DFT results

Q: What does HSE06 on r²SCAN geometries give for an O atom (bonded to 3 In; 2.79 Å from the defect) at interstitial H (charge +1; as a hydroxyl; nearest metals In at 2.7 Å, In at 2.7 Å, In at 2.7 Å, In at 3.2 Å and In at 3.8 Å) in am-In2O3 (remark: such values missed their lab check; a learned potential made the glass; the structure isn't a minimum in HSE06)?
A: The ¹⁷O QCC (C_Q) is 5.51 MHz.

Task: estimate the LAK on r²SCAN geometries result for an O atom (bonded to 4 Ga; 3.14 Å from the defect) at an O vacancy (charge 0; the missing O was bonded to 3 Ga; nearest metals Ga at 1.5 Å, Ga at 1.7 Å, Ga at 2.9 Å, Ga at 3.0 Å and Zn at 3.5 Å) in amorphous Ga-Zn-O with Ga:Zn = 5:1 (remark: such values missed their lab check; a learned potential made the glass).
Answer: ¹⁷O QCC (C_Q) 2.32 MHz

Task: estimate the HSE06 on r²SCAN geometries result for an O atom (bonded to 4 Zn; 3.39 Å from the defect) at an O vacancy with one H 4.0 Å away (charge -1; as H on metal; the missing O was bonded to 1 Ga and 2 Zn; the metals nearest to the vacant site are Zn at 1.4 Å, Zn at 1.7 Å, Ga at 2.1 Å, Ga at 3.1 Å and Zn at 3.2 Å) in amorphous Ga-Zn-O with Ga:Zn = 1:2 (remark: such values missed their lab check; a learned potential made the glass; metals trap two of the electrons, and in HSE06 such forms are almost never as stable as charge +1).
Answer: ¹⁷O QCC (C_Q) 2.67 MHz

Q: What does r²SCAN with semicore states give for an O atom (bonded to 2 Ga and 2 Zn at 1.88 to 2.30 Å) in amorphous Ga-Zn-O with Ga:Zn = 1:1 (pristine, quenched model 4) (remark: such values missed their lab check; a learned potential made the glass)?
A: The ¹⁷O QCC (C_Q) is -2.81 MHz.

Q: What does HSE06 on r²SCAN geometries give for an O atom (bonded to 1 In, 1 Ga and 1 Zn; 2.63 Å from the defect) at an O vacancy holding one H (charge -1; as H on metal; the missing O was bonded to 1 Ga and 3 Zn; nearest metals Zn at 1.5 Å, Ga at 1.7 Å, Zn at 2.0 Å, Zn at 2.3 Å and Ga at 3.5 Å) in a-InGaZnO (In:Ga:Zn = 1:3:6) (remark: such values missed their lab check; a learned potential made the glass; metals trap two of the electrons, and in HSE06 such forms are almost never as stable as charge +1)?
A: The ¹⁷O QCC (C_Q) is 5.22 MHz.

Task: estimate the LAK on r²SCAN geometries result for an O atom (bonded to 2 In, 1 Ga and 1 Zn; to 1 In, 1 Ga and 1 Zn without the defect; 3.19 Å from the defect) at interstitial H (charge +1; as a hydroxyl; nearest metals Ga at 2.3 Å, In at 2.7 Å, In at 2.7 Å, In at 2.9 Å and In at 2.9 Å) in a-InGaZnO (In:Ga:Zn = 3:1:2) (remark: such values missed their lab check; a learned potential made the glass; includes a lasting rearrangement of the glass).
Answer: ¹⁷O QCC (C_Q) 4.24 MHz

Task: estimate the LAK on r²SCAN geometries result for an O atom (bonded to 3 In; 2.69 Å from the defect) at interstitial H (charge +1; as a hydroxyl; nearest metals In at 2.6 Å, In at 2.7 Å, In at 2.8 Å, In at 2.9 Å and In at 3.1 Å) in amorphous In-Zn-O with In:Zn = 5:1 (remark: such values missed their lab check; a learned potential made the glass).
Answer: ¹⁷O QCC (C_Q) 4.59 MHz

Q: What does r²SCAN give for an O atom (bonded to 2 In and 1 Ga; 2.33 Å from the defect) at interstitial H (charge +1; as a hydroxyl; nearest metals Zn at 2.6 Å, Ga at 2.8 Å, In at 2.8 Å, In at 2.8 Å and Ga at 2.9 Å) in a-InGaZnO (In:Ga:Zn = 2:1:3) (remark: such values missed their lab check; a learned potential made the glass; includes a lasting rearrangement of the glass)?
A: The ¹⁷O QCC (C_Q) is 4.54 MHz and the asymmetry parameter η of the electric field gradient tensor is 0.85.

Task: estimate the r²SCAN result for an O atom (bonded to 1 In and 2 Ga; 3.64 Å from the defect) at an O vacancy (charge 0; the missing O was bonded to 1 In and 2 Ga; nearest metals Ga at 1.6 Å, Ga at 1.6 Å, In at 2.3 Å, Ga at 3.5 Å and Ga at 3.8 Å) in amorphous In-Ga-Zn oxide (In:Ga:Zn = 2:3:1) (remark: such values missed their lab check; a learned potential made the glass).
Answer: ¹⁷O QCC (C_Q) 3.25 MHz and asymmetry parameter η of the electric field gradient tensor 0.55

Task: estimate the r²SCAN result for an O atom (bonded to 1 In and 4 Zn; 3.49 Å from the defect) at interstitial H (charge -1; as H on metal; nearest metals Zn at 1.6 Å, Zn at 1.7 Å, In at 3.3 Å, Zn at 3.5 Å and In at 3.6 Å) in amorphous In-Zn-O with In:Zn = 1:1 (remark: such values missed their lab check; a learned potential made the glass; usually not the lowest form at this charge).
Answer: ¹⁷O QCC (C_Q) -1.39 MHz and asymmetry parameter η of the electric field gradient tensor 0.64

Q: What does LAK on r²SCAN geometries give for an O atom (bonded to 3 Ga; to 2 Ga without the defect; 3.02 Å from the defect) at interstitial H (charge +1; as a hydroxyl; nearest metals Ga at 2.4 Å, Ga at 2.5 Å, Ga at 2.8 Å, Ga at 3.0 Å and Ga at 3.1 Å) in am-Ga2O3 (remark: such values missed their lab check; a learned potential made the glass; includes a lasting rearrangement of the glass)?
A: The ¹⁷O QCC (C_Q) is 5.40 MHz.

Task: estimate the HSE06 on r²SCAN geometries result for an O atom (bonded to 2 Ga and 2 Zn; 2.97 Å from the defect) at interstitial H (charge -1; as H on metal; nearest metals Ga at 1.6 Å, Zn at 2.2 Å, Zn at 2.6 Å, Ga at 3.1 Å and Ga at 3.2 Å) in a-InGaZnO (In:Ga:Zn = 1:2:1) (remark: such values missed their lab check; a learned potential made the glass; usually not the lowest form at this charge; includes a lasting rearrangement of the glass).
Answer: ¹⁷O QCC (C_Q) 1.68 MHz

Q: What does HSE06 on r²SCAN geometries give for an O atom (bonded to 2 Ga and 1 Zn; 3.68 Å from the defect) at an O vacancy (charge +2; the missing O was bonded to 2 Ga and 1 Zn; nearest metals Zn at 2.0 Å, Ga at 2.3 Å, Ga at 2.6 Å, In at 3.0 Å and Ga at 3.7 Å) in a-InGaZnO (In:Ga:Zn = 1:4:1) (remark: such values missed their lab check; a learned potential made the glass; includes a lasting rearrangement of the glass)?
A: The ¹⁷O QCC (C_Q) is 5.58 MHz.

Task: estimate the r²SCAN result for an O atom (bonded to 1 In and 2 Ga; 3.32 Å from the defect) at an O vacancy (charge 0; the missing O was bonded to 2 In and 2 Ga; nearest metals Ga at 1.0 Å, Ga at 2.2 Å, In at 2.2 Å, In at 2.8 Å and Ga at 3.2 Å) in amorphous In-Ga-O with In:Ga = 1:5 (remark: such values missed their lab check; a learned potential made the glass; the sign means little, as η is near 1).
Answer: ¹⁷O QCC (C_Q) -3.73 MHz and asymmetry parameter η of the electric field gradient tensor 0.96

Q: What does LAK on r²SCAN geometries give for an O atom (bonded to 1 In, 1 Ga and 2 Zn; 2.67 Å from the defect) at interstitial H (charge -1; as H on metal; nearest metals Ga at 1.6 Å, In at 2.3 Å, Zn at 2.7 Å, In at 2.8 Å and In at 3.3 Å) in a-InGaZnO (In:Ga:Zn = 3:2:1) (remark: such values missed their lab check; a learned potential made the glass; usually not the lowest form at this charge)?
A: The ¹⁷O QCC (C_Q) is -1.67 MHz.

Q: What does r²SCAN give for an O atom (bonded to 3 In; 2.80 Å from the defect) at an O vacancy (charge 0; the missing O was bonded to 4 In; nearest metals In at 2.0 Å, In at 2.1 Å, In at 2.5 Å, In at 2.7 Å and Ga at 3.4 Å) in a-InGaZnO (In:Ga:Zn = 4:1:1) (remark: such values missed their lab check; a learned potential made the glass)?
A: The ¹⁷O QCC (C_Q) is 5.19 MHz and the asymmetry parameter η of the electric field gradient tensor is 0.23.